DFT results

r²SCAN run on CrHf2N4 [R3m] finished: D_calc = 9.58 g/cc, formation energy ΔEcp relative to the most competing phases = 126 meV per atom, cohesive energy = 6.42 eV/atom, density of states at the Fermi level = 0.18 per eV per atom
r²SCAN run on NaZr2Ta4Bi2 [I4/mmm] finished: formation energy from the elements = -0.14 eV/atom
r2SCAN+U run on Li2FeAlO4 [Pc] finished: G = 49 GPa, elastic modulus = 124 GPa
r²SCAN run on Zr36Cd18N19 [Amm2] finished: D_calc = 7.53 g/cc, formation energy ΔEcp relative to the most competing phases = 21 meV per atom, cohesive energy = 5.42 eV/atom, density of states at the Fermi level = 0.48 per eV per atom
a fit to the RPA's screening (on r2SCAN's bands) run on Os4GeSi3 [R3] finished: inverse range of the dielectric screening = 1.51 Å⁻¹
r²SCAN run on GdAl35N36 [P3m1] finished: D_calc = 3.49 g/cc, formation energy ΔEcp relative to the most competing phases = 34 meV per atom, cohesive energy = 5.80 eV/atom
r2SCANh run on Ga7Al8SbAs16 [R3m] finished: formation energy from the elements = -0.47 eV/atom
r²SCAN run on LiGdAg3Ir3(SO4)8 [C2], (100) face finished: IP = 6.43 eV
r²SCAN run on Sc2Zr4GeSe12 [C2/m] finished: volume = 26.2 A^3/atom
r²SCAN run on Li3Ti3Mo4Si4N16 [P3m1] finished: calculated electronic band gap = 0.00 eV
r2SCANh run on TlAg6Cu6Al11S24 [P1] finished: formation energy from the elements = -0.87 eV/atom
r²SCAN run on FeB-type TiSi [Pnma], (211) face finished: vacuum work function = 4.07 eV
HSE06 run on rock-salt BaTe [Fm-3m] finished: calculated electronic band gap = 2.33 eV
GGA-PBEsol run on Hf2CuGe2PS [P4/nmm] finished: G = 90 GPa, elastic modulus = 223 GPa
r²SCAN run on Cu6PtO8 [C2/m] finished: G = 25 GPa, elastic modulus = 69 GPa
GGA-PBEsol run on Mo7C6 [Imm2] finished: formation energy from the elements = -0.07 eV/atom
r²SCAN run on Pd2CuAg [P4/mmm] finished: compression modulus = 153 GPa
r2SCAN+U+rVV10 run on Ti2MoSi(PO4)6 [R3] finished: D_calc = 3.08 g/cc
r²SCAN run on TiMnIrAl [I-4m2] finished: net magnetic moment μ = 0.00 μB/atom
r2SCAN+rVV10 run on Tl3PmCl6 [P21/c], (21-2) face (remark: perhaps lowered by a distortion) finished: surface energy = 0.26 J m-2
r2SCANh run on Ba3Mg4Ge4 [Immm] finished: formation energy from the elements = -0.56 eV/atom
r2SCAN+D4 run on GaGeH3CO3 [P-31c] finished: formation energy from the elements = -1.13 eV/atom
r2SCAN+U+rVV10 run on NiVTcO7 [P-3] finished: compression modulus = 60 GPa
r²SCAN run on CsHf12B27 [P-3m1] finished: net magnetic moment μ = 0.00 μB/atom